Simulation summary

* amorphous In-Zn oxide (In:Zn = 2:1), In atom (bonded to 5 O; to 6 O without the defect; 2.77 Å from the defect) at an O vacancy (charge +2; the missing O was bonded to 4 In and 1 Zn; nearest metals Zn at 2.3 Å, In at 2.4 Å, In at 2.4 Å, In at 2.5 Å and In at 2.8 Å): r²SCAN (remark: not checked against measurements; a learned potential made the glass; includes a lasting rearrangement of the glass; without the cell's charged background, about 0.2 eV higher per unit of positive charge; with the core hole its sign may differ) initial-state In 1s core-level binding energy shift relative to the In average in the defect-free film 0.03 eV, defect-induced initial-state shift in the In 1s binding energy of the same atom 0.10 eV
* a-In-Ga-O (cation ratio In:Ga = 1:2), Ga atom (bonded to 5 O at 1.87 to 2.12 Å) (the higher in coupling of 2 such), pristine structure from quench run 3: r2SCAN with semicore states (remark: such values missed their lab check; a learned potential made the glass) ⁷¹Ga quadrupolar coupling constant C_Q -13.6 MHz
* V_O–2H complex near the Al2O3/As-terminated In0.5Ga0.5As(001) interface, 1.0 Å from the upper As-terminated (001) face of In0.5Ga0.5As, interface 1, into amorphous Al2O3: HISS (remark: one site in one model; a metastable level in HSE06; includes a wider rearrangement of the stack; the same calculation in HSE06 missed its lab check) -1/-2 CTL relative to the In0.5Ga0.5As VBM 0.44 eV
* reaction Ru(cymene)(tmm)* → Ru(cyclo[C(CH(CH3)2)CHCHC(CH2)CHCH])(tmm)* + H* on Ru(0001) precovered with 7.5 O per nm², 1.59 nm² cell, cymene: p-cymene, tmm: trimethylenemethane: r2SCAN+rVV10//rev-vdW-DF2 (remark: the same calculation in rev-vdW-DF2 missed its lab check on clean surfaces' barriers; the barrier may be too high, as the path starts above the reactants' lowest state; any barrier to entering the layer is left out) saddle-point energy with respect to the gaseous reactant -1.27 eV
* platinum (space group Fm-3m, #225), [011] step on the (100) surface, vicinal model: unreconstructed (3 -1 1), single-height steps, terrace width = 4.2 Å: RPBE on rescaled PBEsol geometries (remark: the same calculation in r2SCAN+rVV10 missed its lab check) energy to form one repeat length of step edge 72 meV, step energy per unit length 25.5 meV/Å
* monoclinic zirconium(IV) oxide (space group P21/c, #14), niobium-for-zirconium substitution, charge 0, spin 1/2, about C1 symmetry, nucleus: Zr with 7 O at 2.05 to 2.28 Å, 3.43 Å from the atom with the most spin: DD-PBE0 on HSE06 geometries (remark: not checked against measurements) ⁹¹Zr quadrupole coupling constant CQ -23.2 MHz
* 4H-carborundum (space group P63mc, #186), fluorine-for-carbon substitution complexed with a vanadium-for-silicon substitution, 4H polytype, charge +2, spin 1, on the hexagonal site of C and the quasi-cubic site of Si, about C1 symmetry, nucleus: F with 1 Si at 1.86 Å and 1 V at 2.06 Å, part of the defect, 2.06 Å from the atom with the most spin: DD-PBE0 on HSE06 geometries ¹⁹F isotropic hyperfine interaction A_iso 12.3 MHz, ¹⁹F axial hyperfine parameter (A∥ − a_iso)/2 -8.70 MHz, spin density integrated over the atom's Voronoi cell 0.052 electrons
* wurtzite BeO (space group P63mc), interstitial Ta: r²SCAN (remark: the guest may have taken a host atom's site; this charge state isn't settled) closest tantalum–oxygen distance, charge state +4 1.87 angstrom, closest tantalum–oxygen distance, charge state +3 1.91 angstrom, closest tantalum–oxygen distance, charge state +1 1.97 angstrom
* amorphous phase of In-Ga-Zn-O with 1:1:2 cation stoichiometry, O atom (bonded to 2 In and 2 Zn; 3.31 Å from the defect) at an O vacancy (charge +2; the missing O was bonded to 1 Ga and 3 Zn; nearest metals Zn at 1.7 Å, Zn at 2.4 Å, Ga at 2.4 Å, Zn at 3.0 Å and Ga at 3.3 Å): LAK on r2SCAN geometries (remark: such values missed their lab check; a learned potential made the glass; includes a lasting rearrangement of the glass; the sign means little, as η is near 1) oxygen-17 quadrupolar coupling C_Q -1.00 MHz
* TaSi2 (space group P6222), P trapped at a vacancy of Ta, P next to 7 Si and 2 Ta: r²SCAN P vibrational energy ħω (lowest of three modes, frozen host lattice) 19 meV, P LVM energy (middle of 3 modes, fixed host) 26 meV, highest vibrational mode energy ħω of P (host atoms fixed) 37 meV
* rutile titanium(IV) oxide (space group P42/mnm, #136), manganese-for-titanium substitution, charge 0, spin 3/2, about D2h symmetry, nucleus: Ti with 6 O at 1.93 to 1.99 Å, 2.93 Å from the atom with the most spin, mean of 2 alike: PBEsol on HSE06 geometries (remark: hardly checked against measurements for such a metal) isotropic hyperfine parameter a for ⁴⁷Ti -2.56 MHz, ⁴⁷Ti anisotropic hyperfine coupling b (A∥ = a + 2b) -0.30 MHz
* amorphous phase of In-Ga-Zn-O with 2:1:2 cation stoichiometry, O atom (bonded to 2 In and 1 Zn; 3.35 Å from the defect) at interstitial H (charge -1; as H on metal; nearest metals Zn at 1.7 Å, Zn at 1.8 Å, In at 3.0 Å, Ga at 3.0 Å and In at 3.2 Å): r²SCAN (remark: not checked against measurements; a learned potential made the glass; usually not the lowest form at this charge; without the cell's charged background, about 0.2 eV higher per unit of positive charge; with the core hole its sign may differ) initial-state O 1s core-level binding energy shift relative to the O average in the defect-free film -0.13 eV, defect-induced initial-state shift in the O 1s binding energy of the same atom 0.11 eV
* inward hopping of O at the Ir (100) facet, O at 1.7 at./nm², from its strongest binding site on the surface to its strongest within 2.15 Å below it: RPBE + harmonic transition-state theory on rescaled rev-vdW-DF2 geometries and vibrations (remark: the same calculation in rev-vdW-DF2 missed its lab check; the real surface reconstructs, unlike this one) lg(k/s⁻¹) at 200 °C -23.9, lg(k/s⁻¹) at 300 °C -17.5, lg(k/s⁻¹) at 400 °C -13.1
* bare AlN(10-10), ordered monolayer of the alcohol C8H18O (R-OH → RO* + H*, R = octyl, H* on a surface anion), 4.32 molecules per nm², 2 per cell: optB88-vdW on rev-vdW-DF2 geometries (remark: not checked against measurements) grafting energy per molecule from the vapour onto the ungrafted surface (favourable when negative) -4.08 eV
* GeAsSe (space group Pnna, #52), interstitial palladium: r2SCAN+rVV10 with HSE06 band edges (remark: a lower state may be missing; less sure for a partly filled d or f shell) ε(1+/2+) − Ev 0.45 eV, Ec − ε(1+/2+) 1.82 eV, ε(0/1+) − Ev 0.74 eV, Ec − ε(0/1+) 1.53 eV
* bare monoclinic HfO2(-111), reaction H2 → H* + H* (dissociative adsorption), 1.31 nm² cell: HSE06-D3(BJ)//r2SCAN+rVV10 computed E_gap (thin slab, incl. surface states, before reaction) 5.62 eV, highest occupied level of the slab relative to the vacuum level before the reaction -7.55 eV, E_LUMO − E_vac of the slab before reaction -1.94 eV, computed E_gap (thin slab, incl. surface states, TS) 5.15 eV, computed gap between the highest occupied and lowest unoccupied levels of the thin slab bearing the adsorbed products (surface states included) 4.48 eV
* o-Hf0.5Zr0.5O2(100) on a-SiO2, O atom (bonded to 2 Si at 1.62 to 1.63 Å with an angle of 143°; 5.2 Å from the defect's centre; 4.5 Å into the amorphous SiO2 from the other interface) at an O vacancy (charge 0; 4.6 Å into the amorphous SiO2 from the interface) in a stack: PBEsol ΔSCF on HSE06 geometries (remark: atoms' shifts narrowly missed their lab check; one small model of the interface; the alloy is an ordered stand-in) O 1s CLS vs. the same atom with the defect absent -0.03 eV, O 1s ΔBE, initial-state part (with defect minus without, same atom) -0.06 eV, ΔEB^final(O 1s), screening term only, vs. the same atom without the defect 0.03 eV
* bare CoSi2(111), ending in a Si-Co-Si trilayer, ordered monolayer of the phosphonic acid C6H7O3P (R-PO(OH)2 → RPO3H* + ½ H2, R = phenyl): r2SCAN+rVV10 on rev-vdW-DF2 geometries (remark: not checked against measurements; a small difference, which magnifies errors; at one density or more, a proton has passed between the heads, so the equation gives their average form; at one density or more, includes a rearrangement of the surface) incremental reaction energy per added molecule (3.28 → 4.10 nm⁻², negative if exothermic) -3.9 eV
* bare Mo(110), band of the rock of CH3 bonded to N (the 2nd highest in wavenumber of 4 such; one mode per cell) at the reacting site after the step SiMe3(NMe2) → SiMe3* + NMe2*, 1.1 nm² cell: r2SCAN+rVV10 (remark: not checked against measurements; the product may have lower forms) IIR per cell (E ⊥ surface) 0.0 km/mol
* copper (space group Fm-3m, #225), ordered alloy with nickel at a site fraction x = 1/16 on the copper sublattice, Cu15Ni cell with Im-3m symmetry, no net charge: RPBE average lattice parameter a referred to the host unit cell 3.662 angstrom
* NbC (space group Fm-3m), Li migration by the interstitial mechanism: optB86b-vdW on r2SCAN geometries (remark: not checked against measurements) 3D migration barrier 1.67 eV, solution energy at the highest saddle point, relative to bulk Li 5.49 eV
* amorphous phase of In-Ga-Zn-O with 2:1:3 cation stoichiometry, Ga atom (bonded to 5 O; 3.78 Å from the defect) at interstitial H (charge +1; as a hydroxyl; nearest metals Ga at 2.4 Å, Zn at 2.6 Å, Zn at 2.7 Å, In at 2.7 Å and Ga at 3.0 Å): LAK on r2SCAN geometries (remark: such values missed their lab check; a learned potential made the glass) ⁷¹Ga quadrupolar coupling constant C_Q 9.3 MHz
* indium gallium zinc oxide (space group P2/m, #10), hafnium-for-indium substitution complexed with a lithium-for-zinc substitution, Ga and Zn ordered in rows, charge +1, spin 1/2, on the In site with 6 O at a mean 2.19 Å, about C1 symmetry, nucleus: Zn with 4 O at 1.93 to 1.98 Å, 2.52 Å from the atom with the most spin: HSE ⁶⁷Zn quadrupolar coupling constant CQ -6.78 MHz, electric field gradient asymmetry parameter 0.48, spin density integrated over the atom's Voronoi cell 0.007 electrons, s-projected spin magnetization within the atom's PAW sphere -0.004 electrons, atomic p spin population ρp (PAW sphere) -0.005 electrons, d contribution to the site's PAW-sphere spin magnetisation 0.018 electrons
* freestanding 2H-phase MoS2 monolayer with one S atom replaced by F under 4% in-plane biaxial tension: rev-vdW-DF2 (remark: not checked against measurements) neutral-defect formation energy versus F2(g) and α-S -0.33 eV
* tetragonal strontium titanium trioxide (space group I4/mcm, #140), fluorine-for-oxygen substitution complexed with a titanium vacancy defect, charge -3, on the O site with 2 Ti at 1.96 Å and 4 Sr at 2.67 to 2.85 Å, atom: Sr with 1 F at 2.54 Å and 11 O at 2.63 to 3.01 Å, 2.5 Å from the defect: r2SCAN ΔSCF (remark: such values missed their lab check, which had only other elements) Sr 3d core-level shift (CLS) referenced to the ideal bulk crystal 0.17 eV, Sr 3d initial-state CLS vs. defect-free bulk 0.14 eV, final-state contribution to the Sr 3d core-level shift relative to the perfect crystal 0.03 eV
* transition state of the gas-phase protolysis Si(CH3)3(N(CH3)2) + HBr → SiBr(CH3)3 + HN(CH3)2, singlet pathway, elementary step 2 of 2: ωB97X-D3(BJ) magnitude of ν_imag 104 cm^-1, overall charge on the first reactant's atoms by Hirshfeld (stockholder) partitioning 0.20 e
* GaAs(100)-(2×2), ending in As dimers with one H each, C atom (in C5H16NSi, which has no bond to the surface; bonded to 3 H and N; one of 2 alike) of reacted SiMe3(NMe2) (turned into C5H16NSi (with H from the slab, with no bond to the surface)), surface coverage 0.78 nm⁻²: HSE06 ΔSCF on r2SCAN+rVV10 geometries (remark: not checked against measurements; other products may be lower) C 1s binding energy shift vs. C bound to 3 H and N in gas-phase DMATMS 0.65 eV
* a-In-Zn-O (cation ratio In:Zn = 1:5), In atom (bonded to 5 O and 1 H; to 6 O without the defect; 2.38 Å from the defect) at an O vacancy holding two H (charge +2; as one H on metal and a hydroxyl; the missing O was bonded to 2 In and 2 Zn; nearest metals Zn at 1.8 Å, In at 2.4 Å, In at 2.4 Å, Zn at 2.8 Å and Zn at 3.6 Å): LAK on r2SCAN geometries (remark: such values missed their lab check, which had only other elements; a learned potential made the glass) ¹¹⁵In quadrupolar coupling constant C_Q 229 MHz
* zirconium disilicide (space group Cmcm, #63), manganese-for-zirconium substitution: r²SCAN Bader charge on Mn 0.72 e, Mn site moment, m(Mn) 3.56 Bohr magnetons, relaxation volume ΔV_rel -4.7 Å³, minimum Mn-Si distance 2.63 angstrom
* hafnium diboride (space group P6/mmm, #191), one excess Co atom, on a B site, having kicked out the B atom: r²SCAN Co site moment, m(Co) 0 Bohr magnetons, relaxation volume ΔV_rel 21.2 Å³, minimum Co-B distance 1.92 angstrom
* free sheet of graphene, one impact of a neutral 25 eV Xe atom, incident along the normal, aimed at a point 0.1 Å from the highest C atom, on a line that passes 0.10 Å from C at the top and 1.36 Å from C at the top, slab at 0 K, at the moment of the greatest force on the projectile: RPBE on r2SCAN geometries (remark: not checked against measurements; one trajectory, not a mean) potential energy V (zero for the slab at rest with the projectile far away) 9.14 eV
* hexagonal gallium mononitride, scandium-for-gallium substitution complexed with a gallium vacancy defect, charge -2, spin 1/2, about C1 symmetry, nucleus: Ga with 4 N at 1.95 Å, 3.49 Å from the atom with the most spin: HSE ⁶⁹Ga nuclear quadrupole coupling eQV_zz/h 1.93 MHz, electric field gradient asymmetry parameter 0.74, spin density integrated over the atom's Voronoi cell -0.002 electrons, atomic p spin population ρp (PAW sphere) -0.001 electrons